First-principles data

Compound  Space group  System  Method  Remark  Result
(0001) face of 4H-SiC with each surface silicon capped by a single hydrogen atom  -  band of the Si-H stretch of SiH bonded to three C (3 modes per cell) at the reacting site after the step Si-H* + SiMe3(NMe2) → Si-SiMe3* + HNMe2, simulation cell of 1.0 nm²  r2SCAN+rVV10  the product may have lower forms  harmonic vibrational frequency (intensity-weighted average) 2289 cm⁻¹; anharmonic vibrational frequency in the Morse approximation 2220 cm⁻¹; vibrational wavenumber in the harmonic approximation with hydrogen exchanged for deuterium 1644 cm⁻¹
adsorption of SiH₂Cl₂ on Ta-terminated θ-TaN(0001) (bare)  -  intact molecule, surface coverage 1.12 nm^-2  r2SCAN+rVV10  this method missed its lab check; the surface is metastable, as it has a lower form; at best metastable, as a reacted form is lower in r2SCAN+rVV10  binding energy to the surface (negative if bound) -3.43 eV
reaction Mo(N(CH3)2)4* → Mo(N(CH3)2)3* + N(CH3)2* on Mo(111)  -  -  harmonic transition-state theory on r2SCAN+rVV10//rev-vdW-DF2  the same calculation in rev-vdW-DF2 missed its lab check on barriers  200 °C forward rate constant, log10(k/s⁻¹) 12.3; 300 °C forward rate constant, log10(k/s⁻¹) 12.4; 400 °C forward rate constant, log10(k/s⁻¹) 12.4; log10 of the reverse rate constant in s⁻¹ at 300 °C, per site at unit coverages -17.0; base-10 logarithm of the reactive sticking coefficient at 300 °C 0.0
SiH4 adsorbed on Ni/Si-terminated NiSi(111) precovered with 0.6 iPr-dad per nm²  -  1.54 nm² cell, iPr-dad: 1,4-diisopropyl-1,4-diazabutadiene  optB88-vdW//rev-vdW-DF2  the same calculation in rev-vdW-DF2 missed its lab check on clean surfaces  ΔE_ads (negative for stable adsorption) -0.34 eV
Si(100)-(2×1), with one Cl on each dimer atom  -  etch step (*Si)2(*SiCl)Si• + CF3I(g) → (*Si)2(*SiCl)SiI + CF3(g) (the dangling bond taking I from CF3I), 1.18 nm² cell  r2SCAN+rVV10  -  zero-point vibrational energy (ZPVE) correction to the reaction energy, with reactants and products at infinite separation -0.02 eV
Ti at the Σ5 (310)[001] symmetric tilt grain boundary in fcc Cu  -  substituting for Cu, 1.24 solute atoms per nm²  LDA + Landauer transport  the same calculation in r2SCAN missed its lab check on pure metals' clean boundaries; may not be converged; its magnetic state is unsure  RA_↑ 0.612 fΩ m²; spin-down resistance-area product 0.612 fΩ m²
C₂F₅ + I⁺ + 2e⁻ channel in the electron ionization of gas-phase C₂F₅I  -  parent molecule: pentafluoroiodoethane  B2GP-PLYP-D3(BJ)//ωB97X-D3(BJ)  this method's mean absolute error is over its lab check's limit  thermochemical threshold at 0 K 12.40 eV
Si–N bond-breaking reaction between HF and Si(OH)₃-NHSi(OH)₃ (silicon nitride in the cluster approximation) under aqueous conditions  -  associative pathway, 3 additional explicit waters, etchant concentration 1 mol/L  ωB97M-V/C-PCM//B3LYP-D4  this method missed its lab check  ΔGRC relative to isolated reactants (T = 25 °C) 26.4 kJ mol⁻¹; free energy of the Si–F bond-forming transition state TS1 relative to the isolated reactants at 25 °C 43.2 kJ mol⁻¹; free energy ΔG of the reaction intermediate referenced to infinitely separated reactants (adduct, 25 °C) -20.8 kJ mol⁻¹; G_rel(TS2) at 25 °C (Si–N bond rupture, isolated reactants = 0) -10.7 kJ mol⁻¹; free energy of the product complex with respect to the isolated reactants at 25 °C -43.7 kJ mol⁻¹
amorphous HfO₂ with a surface OH density of 6.7 nm⁻²  -  surface Hf atom (bonded to 6 O, and to O of the adsorbate; 3.3 Å below the adsorbate-free surface's top heavy atom) beside intact adsorbed benzaldehyde, at a coverage of 0.84/nm²  r2SCAN+rVV10  one small patch, and a learned potential made the glass  shortest Hf–O bond 2.01 angstrom; longest Hf–O bond 2.28 angstrom; Hf–O(ads) bond length 2.36 angstrom
2H-Se₂W  P6₃/mmc, No. 194  substitutional C on the W site  HSE06  -  dNN(C–Se) at q = +1 1.94 angstrom; displacement of C from the lattice site in charge state +1 1.31 angstrom; dNN(C–Se) at q = 0 1.94 angstrom; displacement of C from the lattice site in charge state 0 1.34 angstrom; dNN(C–Se) at q = -1 1.94 angstrom; displacement of C from the lattice site in charge state -1 1.32 angstrom
pristine Rh(111)  -  reacted AlMe2Cl (split into CH3AlCl (on Rh) and CH3 (on Rh)), at a coverage of 1.01/nm²  r2SCAN on r2SCAN+rVV10 geometries  other products may be lower  work function after adsorption 4.84 eV
(111)-oriented bixbyite In₂O₃ with 3.4 oxygen atoms per nm² of its clean surface exchanged for chlorine at 2 Cl per O  -  removal of one surface atom as InCl3(g), cell area 1.78 nm²  r2SCAN+rVV10  not checked against measurements; a rebuilt layer, which a real surface needn't reach; an upper bound  minimum removal energy over the sites sampled, any ligands coming from the surface 4.97 eV
wet-etch step in which aqueous HF and H₃O⁺ together break the Si-O bond of SiH₂(OH)-OSiH₃ (a cluster representing HSQ)  -  3 more waters included explicitly, 1 mol dm⁻³ etchant with its components already associated, proceeds associatively  PBE0-D3(BJ)/SMD//B3LYP-D4  this method missed its lab check; the change with temperature is unreliable  log10 k (Eyring, per bond, k in s⁻¹, 80 °C, 1 M preassociated etchant) 2.4
gas-phase reaction SnMe3(NHEt) → SnHMe3 + HN=CHMe  -  -  ωB97M-V//PBE0-D3(BJ)  not checked against measurements  Δ‡H at 298 K (one step) 241.8 kJ mol⁻¹; activation Gibbs energy ΔG‡ at 298 K and 1 bar for a single step 246 kJ mol⁻¹; activation Gibbs energy ΔG‡ at 500 K and 1 bar for a single step 248 kJ mol⁻¹; activation Gibbs energy ΔG‡ at 700 K and 1 bar for a single step 248 kJ mol⁻¹
α-cristobalite SiO₂(101) surface with 4.9 single silanol groups per nm²  -  W atom (in F4H2NW; bonded to 4 F and N, and to O of the surface) of the adsorbed product of the step O-WF5* + NH3 → O-WF4(NH2)* + HF (earlier: WF6 binds at O-H and loses F as HF), at a coverage of 0.61/nm²  r2SCAN on r2SCAN+rVV10 geometries  the product may have lower forms  W Bader charge (ground state) 3.23 e
amorphous mixed oxide of indium, gallium and zinc in the atomic proportions 1:2:1  -  O atom (bonded to 2 Ga and 1 Zn; 3.47 Å from the defect) at an O vacancy holding one H (charge +1; as H on metal; the missing O was bonded to 3 Ga; nearest metals Ga at 1.7 Å, Ga at 2.7 Å, Zn at 3.2 Å, Ga at 3.3 Å and Zn at 3.5 Å)  HSE06 on r2SCAN geometries  such values missed their lab check; a learned potential made the glass  ¹⁷O NMR quadrupolar coupling parameter C_Q 5.27 MHz
amorphous In-Ga-Zn oxide (In:Ga:Zn = 1:1:4)  -  O atom (bonded to 1 In and 3 Zn; 3.80 Å from the defect) at an O vacancy holding two H (charge 0; as two H on metals; the missing O was bonded to 4 Zn; nearest metals Zn at 1.9 Å, Zn at 2.0 Å, Zn at 2.1 Å, Zn at 2.1 Å and Zn at 3.7 Å)  r2SCAN  not checked against measurements; a learned potential made the glass; includes a lasting rearrangement of the glass; with the core hole its sign may differ  initial-state O 1s core-level binding energy shift relative to the O average in the defect-free film -0.18 eV; initial-state oxygen 1s core-electron binding energy minus that of the same atom without the defect -0.11 eV
amorphous mixed oxide of indium, gallium and zinc in the atomic proportions 2:3:1  -  O atom (of those within 4 Å) whose 1s level changes most at an O vacancy holding one H (charge +1)  r2SCAN ΔSCF  not checked against measurements; a learned potential made the glass; without the cell's charged background, about 0.2 eV higher per unit of positive charge; some sites include a lasting rearrangement of the glass  site-averaged O 1s CLS (6 sites, site BE minus mean O BE in the defect-free film) 0.18 eV; O 1s core-level shift (CLS) from the mean O 1s BE of the defect-free film, minimum across 6 sites -0.30 eV; O 1s core-level binding energy shift relative to the O average in the defect-free film (maximum over 6 sites) 0.66 eV
one adsorbed Mo atom on the bare (100) surface of TiC  -  non-reacted adsorption configuration  RPBE  the same calculation in r2SCAN+rVV10 missed its lab check  energy released on adsorbing a free atom from vacuum (positive if exothermic) 3.16 eV
amorphous In-Zn oxide (In:Zn = 5:1)  -  O atom (bonded to 1 In and 2 Zn; 2.82 Å from the defect) at interstitial H (charge -1; as H on metal; nearest metals In at 1.9 Å, In at 2.3 Å, Zn at 2.6 Å, Zn at 2.9 Å and In at 3.2 Å)  r2SCAN  such values missed their lab check; a learned potential made the glass; usually not the lowest form at this charge  ¹⁷O NMR quadrupolar coupling parameter C_Q 3.40 MHz; quadrupolar asymmetry 0.84
amorphous mixed oxide of indium, gallium and zinc in the atomic proportions 2:1:3  -  Zn atom (bonded to 4 O; 3.86 Å from the defect) at an O vacancy holding two H (charge 0; as two H on metals; the missing O was bonded to 1 In, 1 Ga and 2 Zn; nearest metals Ga at 1.9 Å, Zn at 2.1 Å, Zn at 2.1 Å, In at 2.4 Å and Zn at 3.3 Å)  LAK on r2SCAN geometries  such values missed their lab check; a learned potential made the glass  ⁶⁷Zn quadrupole coupling C_Q (eQV_zz/h) 25.7 MHz
wurtzite GaN  P63mc  N on Ga's site, charge +1, spin 1/2, about C3v symmetry, nucleus: N with 1 N at 1.45 Å and 3 Ga at 2.04 to 2.14 Å, 1.45 Å from the atom with the most spin, mean of 3 alike  DD-PBE0 on HSE06 geometries  -  a_iso(¹⁴N) 1.77 MHz; ¹⁴N anisotropic hyperfine constant b (A∥ = a + 2b) 3.17 MHz; CQ(¹⁴N) 5.33 MHz; net spin within the atom's Voronoi cell 0.048 electrons
pristine Co(0001)  -  surface Co atom (bonded to 9 Co, and to O of the adsorbate; level with the adsorbate-free surface's top heavy atom; one of 2 alike) beside reacted MoOCl4 (split into Cl2MoO (on Co) and 2 × Cl (on Co)), at a coverage of 1.19/nm²  r2SCAN ΔSCF on r2SCAN+rVV10 geometries  its lab check passed, but had no case like this; its calibration, in a metal, may not carry over; other products may be lower; about the mean of a spin-split line  Fermi-referenced Co 2p3/2 XPS binding energy calibrated to a single measured peak 778.33 eV
2×1-reconstructed clean Si(001) surface at +1.5% biaxial in-plane strain  -  reaction Sb (adatom) + Si (top layer) → Sb (top layer) + Si (adatom) (incorporation of an adatom), surface supercell of 2.44 nm²  RPBE//r2SCAN+rVV10  not checked against measurements  energy of incorporation, negative when favorable -0.11 eV